formula & case & functional & remark & result \\
\hline
monoclinic gallium sesquioxide & vacant Ga site, charge state -3, at the Ga site coordinated by 4 O at 1.84–1.87 Å & r2SCAN meta-GGA & - & Bader charge of one Ga atom 0.0 Å from the defect center 1.97 e; average Bader charge of 2 O atoms 1.9 Å from the defect center -1.29 e; average Bader charge of 4 O atoms 2.0 Å from the defect center -1.29 e; average Bader charge of 4 Ga atoms 2.8 Å from the defect center 1.96 e; average Bader charge of 3 Ga atoms 3.4 Å from the defect center 1.90 e; average Bader charge of 2 O atoms 3.8 Å from the defect center -1.27 e \\
clean surface of InGaZnO$_{4}$ in the amorphous phase & surface Ga atom (bonded to 3 O, and to Cl of the adsorbate; 1.1 Å below the adsorbate-free surface's top heavy atom) beside reacted SiHCl3 (split into Cl2HSi (on O and Zn) and Cl (on Ga)), θ = 0.86 nm⁻² & r2SCAN on r2SCAN+rVV10 geometries & one small patch, and a learned potential made the glass; other products may be lower & Ga Bader charge (ground state) 1.83 e; Ga Bader charge (core-hole state, incl. hole charge) 2.20 e \\
alpha-gallium mononitride & As–O complex (As$_\text{N}$–O$_\text{N}$), charge +1, atom: Ga with 2 N at 1.91 Å, 1 O at 2.02 Å and 1 As at 2.25 Å, 2.0 Å from the defect & r2SCAN meta-GGA & - & net Bader charge on Ga in the ground state 1.44 e; Ga Bader charge variation ΔQ with respect to the perfect lattice -0.17 e \\
ZB gallium monoarsenide & H–H complex (H$_\text{i}$–H$_\text{i}$), charge 0, atom: Ga with 4 As at 2.44 to 2.49 Å, 2.3 Å from the defect & r2SCAN meta-GGA & - & net Bader charge on Ga in the ground state 0.68 e; Ga Bader charge variation ΔQ with respect to the perfect lattice 0.01 e \\